Calculated properties

DFT-HSE06 predicts that the (Hf_Zr + Si_Zr) complex in monoclinic ZrO₂ (-1 charge state, S = 1/2, symmetry close to C1) has a total spin-up minus spin-down population of the Hf atoms of 0.01 electrons, a total spin-up minus spin-down population of the O atoms of 0.34 electrons, a total spin-up minus spin-down population of the Si atoms of 0.61 electrons and a total spin-up minus spin-down population of the Zr atoms of 0.04 electrons. DD-PBE0 on HSE06 geometries predicts that the (Lu_Hf + Ti_Hf) complex in monoclinic HfO₂ (space group P2₁/c, No. 14) (+2 charge state, S = 3/2, symmetry close to C1) has a total spin-up minus spin-down population of the Hf atoms of -0.08 electrons, a total spin-up minus spin-down population of the Lu atoms of 0.00 electrons, a total spin-up minus spin-down population of the O atoms of 3.14 electrons and a total spin-up minus spin-down population of the Ti atoms of -0.06 electrons. r2SCAN on HSE06 geometries gives an Y_Hf center in ordered Hf₀.₅Zr₀.₅O₂ (space group Pc, No. 7) (polar orthorhombic polymorph, (001) planes occupied alternately by hafnium and zirconium, defect with net charge 0, electron spin 1/2 and symmetry close to C1) (remark: a lower, rearranged state exists; the defect's images may have set the spin's place) a total spin-up minus spin-down population of the Hf atoms of -0.03 electrons, a total spin-up minus spin-down population of the O atoms of 1.04 electrons, a total spin-up minus spin-down population of the Y atoms of 0.00 electrons and a total spin-up minus spin-down population of the Zr atoms of -0.02 electrons. DFT-HSE06 predicts that the (Hf_Si + S_O) complex in alpha-quartz SiO₂ (+1 charge state, S = 1/2, symmetry close to C1) has a total spin-up minus spin-down population of the Hf atoms of -0.01 electrons, a total spin-up minus spin-down population of the O atoms of 0.13 electrons, a total spin-up minus spin-down population of the S atoms of 0.87 electrons and a total spin-up minus spin-down population of the Si atoms of 0.01 electrons. PBEsol on HSE06 geometries predicts that La on Hf's site next to P on Si's site in HfSiO4 (space group I41/amd) (charge +1, spin 1/2, about C2v symmetry) (remark: not a gapped ground state in this method) has a total spin-up minus spin-down population of the Hf atoms of -0.02 electrons, a total spin-up minus spin-down population of the La atoms of 0.02 electrons, a total spin-up minus spin-down population of the O atoms of 1.02 electrons, a total spin-up minus spin-down population of the P atoms of 0.00 electrons and a total spin-up minus spin-down population of the Si atoms of -0.01 electrons.